Calculated properties

polar o-phase (Pca21) Hf<sub>0.5</sub>Zr<sub>0.5</sub>O<sub>2</sub> (010) film with 8 layers of metal ions and vacuum on both sides, polar axis [001], Hf planes alternating with Zr planes, O → 2 F substitution at a coverage of 2 per 27 Å² on each surface | PBEsol on r2SCAN+rVV10 geometries (remark: not checked against measurements) | surface energy (mean of both faces, relative to the crystal and free HF and H2O at 0 K): -0.98 J/m² | energy relative to the bulk monoclinic (P21/c) phase and free HF and H2O at 0 K: -147.7 meV per cation | energy of the crystal that it was cut from relative to the bulk monoclinic (P21/c) phase: 55.2 meV per cation | energy change from the bare film (per O replaced by 2 F, taking up HF and giving off H2O, negative if favorable): -2.308 eV | magnitude of the difference between its faces' vacuum levels: 0.00 eV
polar o-phase (Pca21) HfO<sub>2</sub> (100) film with 6 layers of metal ions and vacuum on both sides, polar axis along c, 2 H<sub>2</sub>O adsorbed on each surface per 25 Å² cell | r2SCAN on r2SCAN+rVV10 geometries (remark: the same calculation in r2SCAN+rVV10 missed its lab check) | surface energy (mean of both faces, relative to the crystal and free H2O at 0 K): -0.10 J/m² | energy change from the bare film (per H2O taken up, negative if favorable): -1.421 eV
a free-standing (011) film of 8 cation layers cut from polar orthorhombic (Pca21) ZrO2, polar axis c, with 1 × (F⁻ added on the positive face and H⁺ added on the negative face) per 38 Å² cell | r2SCAN+rVV10 (remark: not checked against measurements) | surface energy (mean of both faces, relative to the crystal and free HF at 0 K): 1.21 J/m² | energy relative to the bulk monoclinic (P21/c) phase and free HF at 0 K: 392.9 meV per cation | energy of the crystal that it was cut from relative to the bulk monoclinic (P21/c) phase: 34.8 meV per cation